Calculated properties

monoclinic Mg2FeO3 [No. 8]
functional: r2SCAN+U
hole mass 17° off the a-axis: 7.4 m0
valence-band hole effective mass at an angle of 17° to the reciprocal axis c*: 20 m0